Simulation summary

At the PBEsol on r²SCAN+rVV10 geometries level, a superlattice of alternating (111) layers of perovskite CaTiO3 and CaZrO3 (2/2 cation-layer sequence, fully relaxed, Pc symmetry, pseudocubic axes in ascending order a ≤ b ≤ c) (remark: not checked against measurements) shows a mean Born dynamical charge of zirconium in the a direction of 6.11 e, a mean Zr BEC along b of 6.21 e, an average dynamical effective charge of zirconium in the c direction of 6.21 e, a mean Born dynamical charge of oxygen in the a direction of -2.89 e, a mean O BEC along b of -2.92 e and an average dynamical effective charge of oxygen in the c direction of -2.92 e.